## hcp calcium metal in P6₃/mmc, hexagonal, monocrystalline, zero surface specularity, mean over crystallographic orientations
r2SCAN + a Boltzmann size-effect model results
remark: not checked against measurements
line resistivity at 295 K (5 nm CD, aspect ratio 1): 42.4 micro-ohm cm
line resistivity at 295 K (10 nm CD, aspect ratio 1): 25.7 micro-ohm cm
line resistivity at 295 K (20 nm CD, aspect ratio 1): 17.0 micro-ohm cm
line resistivity at 295 K (50 nm CD, aspect ratio 1): 11.6 micro-ohm cm